Computed values

1. an O vacancy with added S near the interface of amorphous Al2O3 on amorphous InGaZnO4, 0.2 Å into the amorphous InGaZnO4 from interface 1: r2SCAN (remark: one site in one model; a metastable level in HSE06; the glass itself may hold the carrier; its depth differs with its charge; the same calculation in HSE06 missed its lab check) E(+3/+2) − EV, with EV of amorphous InGaZnO4 0.43 eV
2. V_O + NH near the interface of a-SiO2 on a-InGaZnO4 (model no. 2), in the amorphous InGaZnO4, 2.3 Å away from interface 1: r2SCAN (remark: one site in one model; the glass itself may hold the carrier; the passivant doesn't stay bonded at the defect; the defect moves or rebonds away from this site; includes a wider rearrangement of the stack; an unsure charge correction; the same calculation in HSE06 missed its lab check) E(+6/+5) − EV, with EV of amorphous InGaZnO4 0.25 eV, E(+5/+2) − EV, with EV of amorphous InGaZnO4 0.66 eV, E(+5/0) − EV, with EV of amorphous InGaZnO4 0.66 eV